First-principles data

transition-state theory on r2SCAN+rVV10 (no better than guessing on published processes) predicts that the initial uptake of tetrakis(tert-butoxo)hafnium with no inhibitor on clean (111) surface of copper in comparison with amorphous Al2O3 bearing 7.2 OH per square nanometer (precursor at 10 Pa) (remark: this method missed its lab check on sticking probabilities; first steps on ideal surfaces, not a film's selectivity; one patch of a glass that a learned potential made; the slab has a lower form; this approach missed its lab check on selectivity; uptake on Al2O3 is rough) has a lg of the substrate-to-substrate uptake rate ratio, Cu(111) divided by Al2O3, T = 150 °C of 0.0 and a lg of the substrate-to-substrate uptake rate ratio, Cu(111) divided by Al2O3, T = 250 °C of -1.0.